Task: estimate the r2SCAN+rVV10 result for a free-standing (010) film of 6 cation layers cut from polar orthorhombic (Pca21) HfO2 (polar axis c, with 2 × (O added as a peroxide) on each face per 26 Å² cell) (remark: not checked against measurements).
Answer: average bond distance in metal layer 1 counting from the face with the higher vacuum energy 2.101 Å, average bond distance in metal layer 2 counting from the face with the higher vacuum energy 2.128 Å, average bond distance in metal layer 3 counting from the face with the higher vacuum energy 2.130 Å, average bond distance in metal layer 4 counting from the face with the higher vacuum energy 2.126 Å, average bond distance in metal layer 5 counting from the face with the higher vacuum energy 2.118 Å and average bond distance in metal layer 6 counting from the face with the higher vacuum energy 2.224 Å

Task: estimate the r2SCAN result for an In atom (with a share of the trapped electrons; neighbours O at 2.06, 2.15 and 2.63 Å; nearest metal In at 2.83 Å; 3.51 Å from the defect) at an O vacancy holding one H (charge -1; as H on metal; the missing O was bonded to 2 In, 1 Ga and 1 Zn; nearest metals Ga at 1.8 Å, Zn at 1.9 Å, In at 2.3 Å, In at 3.5 Å and In at 3.6 Å) in InGaZnO$_{4}$ (amorphous, quench rate = 270 K/ps) (remark: not checked against measurements; a learned potential made the glass; metals trap two of the electrons, and in HSE06 such forms are almost never as stable as charge +1; includes a lasting rearrangement of the glass; without the cell's charged background, about 0.2 eV higher per unit of positive charge; with the core hole its sign may differ).
Answer: initial-state ΔBE(In 1s) vs. the In mean in the defect-free film 0.57 eV and initial-state contribution to the In 1s binding energy shift, referenced to the same atom with no defect present 0.61 eV

Task: estimate the B2GP-PLYP-D3(BJ)//ωB97X-D3(BJ) result for the gas-phase dissociative electron attachment e⁻ + TiF2(NMe2) → TiF2⁻ + NMe2 (remark: not checked against measurements).
Answer: thermochemical threshold at 0 K 2.73 eV

Task: estimate the ωB97M-V//ωB97X-D3(BJ) result for the gas-phase DEA channel Rh(SiH$_{3}$)(CO)$_{2}$ + e⁻ → Rh(CO)$_{2}$⁻ + SiH$_{3}$ (remark: not checked against measurements).
Answer: thermochemical threshold at 0 K 1.10 eV

Q: What does PBEsol ΔSCF on r2SCAN geometries give for a pair made of hydrogen at an interstitial site and substitutional oxygen on the nitrogen site ($\mathrm{H_{i}}$–$\mathrm{O_{N}}$) in 2H-AlN (charge 0, atom: O with 4 Al at 1.86 to 2.02 Å, part of the defect) (remark: such values missed their lab check)?
A: The O 1s BE shift referenced to the oxygen-on-nitrogen defect with charge +1 is -1.00 eV.

Q: What does transition-state theory on HSE06-D3(BJ)//r2SCAN+rVV10 give for the reaction Ru(tmm)(CO)3 → Ru(tmm)(CO)2* + CO (Ru(tmm)(CO)3 = tricarbonyl(trimethylenemethane)ruthenium) at a full inhibitor layer of hexafluoroacetylacetone (enol) (bound by Hhfac + NH2* → C5HO2F6* + NH3; 1.7 per nm²), less one molecule per cell, on a-Si$_{3}$N$_{4}$ with 4.3 NH$_{2}$/nm² and 4.3 NH/nm² (1.16 nm² cell, gas at 10 Pa) (remark: not checked against measurements; an unconfirmed saddle; its edge-sharing tetrahedra may be unusually reactive; one patch of a glass that a learned potential made; the slab has a lower form; with estimated vibrations)?
A: The Arrhenius activation energy of the reaction from the adsorbed state at 250 °C is 1.89 eV, the log10 of the first-order rate constant for reaction of the adsorbed species, in s⁻¹, at 250 °C is -4.8, the log10 of the reverse rate constant in s⁻¹ at 250 °C is 5.4 and the log10 of the probability of reaction per gas-surface collision at 250 °C is -15.5.

Task: estimate the PBE0-D3(BJ) result for gaseous Co(CH2CHCH2)(CO)3.
Answer: minimum Co–C distance between the central atom and the ligands 1.755 Å, longest Co–C distance, centre to ligand 2.07 Å, IAO partial charge of the central Co atom 0.68 e and Bader atomic charge at the Co centre 0.58 e

Q: What does PBEsol ΔSCF on r2SCAN+rVV10 geometries give for a C atom (in C6H18HfMgN3O; bonded to 3 H and N; one of 6 alike) of the adsorbed product of the step Mg-O-H* + Hf(NMe2)4 → Mg-O-Hf(NMe2)3* + HNMe2 (earlier: MgCp2 binds at O-H and loses Cp as CpH, then H2O replaces the grafted group's Cp with OH, releasing CpH) on α-cristobalite SiO2(101) with 4.9 single silanols per nm² (coverage 0.61 per nm²) (remark: not checked against measurements; the product may have lower forms)?
A: The C 1s XPS peak shift in binding energy, with C bonded to 3 H and one N in vapor-phase Hf(NMe2)4 set to zero is 0.43 eV.

Q: What does LAK ΔSCF on r2SCAN geometries give for a Ga atom (neighbours O at 1.81, 1.83 and 1.86 Å; H at 1.66 Å; nearest metal Zn at 3.02 Å; 1.63 Å from the defect) at an O vacancy holding one H (charge +1; as H on metal; the missing O was bonded to 1 In, 1 Ga and 1 Zn; nearest metals Ga at 1.6 Å, Zn at 2.0 Å, In at 2.4 Å, Zn at 3.5 Å and Zn at 3.7 Å) in amorphous In-Ga-Zn oxide (In:Ga:Zn = 2:1:2) (remark: not checked against measurements; a learned potential made the glass; without the cell's charged background, about 0.2 eV higher per unit of positive charge)?
A: The gallium 2p core-level binding energy minus its mean value in the film without defects is 0.40 eV.

Q: What does PBEsol give for Si substituting for Al at the Σ7 (321)[-111] symmetric tilt grain boundary in CsCl-type NiAl (one solute atom per 0.92 nm²) (remark: not checked against measurements)?
A: The free-surface minus interface segregation energy per solute atom (Rice-Wang, negative = embrittling), with the solute at its as-cleaved surface site is 0.21 eV.

Q: What does r2SCAN ΔSCF on r2SCAN+rVV10 geometries give for an O atom (bonded to 4 Cu of the surface) of reacted O3 (split into O (on Cu) and O2 (on Cu)) on clean Cu(100) (coverage 0.99 per nm²) (remark: not checked against measurements; other products may be lower)?
A: The change in O 1s binding energy from that of O bonded to O in O$_{3}$ vapour, after adding the surface's pre-adsorption work function is -8.18 eV, the initial-state part of the O 1s XPS chemical shift relative to oxygen bonded to one neighboring oxygen in O$_{3}$ vapor (work function of the surface before adsorption added) is -3.04 eV and the final-state contribution to the O 1s core-level shift relative to O bonded to O in gas-phase O$_{3}$ after adding the work function of the adsorbate-free surface is -5.14 eV.

Q: What does DD-RSH-CAM give for Mn on Mg's site in MgO (space group Fm-3m) (remark: this charge state isn't settled)?
A: The shortest Mn–O separation, defect charge +3 is 1.91 Å, the Δr(Mn) from the lattice site, q = +3 is 0.01 Å, the shortest Mn–O separation, defect charge +2 is 1.92 Å, the Δr(Mn) from the lattice site, q = +2 is 0.00 Å, the shortest Mn–O separation, defect charge +1 is 1.93 Å and the Δr(Mn) from the lattice site, q = +1 is 0.00 Å.

Q: What does r2SCAN give for an O atom (bonded to 1 Ga and 2 Zn; to 2 Ga and 1 Zn without the defect; 3.53 Å from the defect) at an O vacancy (charge 0; the missing O was bonded to 2 Ga and 1 Zn; nearest metals Ga at 1.4 Å, Ga at 1.4 Å, Zn at 2.1 Å, In at 3.1 Å and Zn at 3.2 Å) in non-crystalline In–Ga–Zn oxide with [In]:[Ga]:[Zn] = 1:1:2 (remark: not checked against measurements; a learned potential made the glass; with the core hole its sign may differ)?
A: The initial-state ΔBE(O 1s) vs. the O mean in the defect-free film is -0.43 eV and the initial-state contribution to the O 1s binding energy shift, referenced to the same atom with no defect present is -0.20 eV.

Task: estimate the ωB97M-V//ωB97X-D3(BJ) result for the electron-attachment-induced fragmentation of vapor-phase C$_{2}$HF into C$_{2}$F⁻ and neutral H (parent molecule: fluoroacetylene) (remark: not checked against measurements).
Answer: thermochemical threshold at 0 K 2.52 eV

Task: estimate the r2SCAN+rVV10//rev-vdW-DF2 result for the reaction cyclo[CCCHCH(O)CHCH]* → cyclo[CCCCHCH(O)CH]* + H* on Mo(110) (remark: not checked against measurements).
Answer: ΔE$_{rxn}$ (species adsorbed separately) 0.20 eV

Task: estimate the harmonic transition-state theory on RPBE//rev-vdW-DF2 result for the elementary step SiHN(CH$_{3}$)$_{2}$* + * → SiN(CH$_{3}$)$_{2}$* + H* on TaSi$_{2}$(10$\bar{1}$2) with Si termination.
Answer: log10(k$_{1}$/s⁻¹), forward step, T = 200 °C 13.0, log10(k$_{1}$/s⁻¹), forward step, T = 300 °C 13.1, log10(k$_{1}$/s⁻¹), forward step, T = 400 °C 13.1 and log10 k$_{b}$ (s⁻¹ per site, unit coverages) at 300 °C 9.0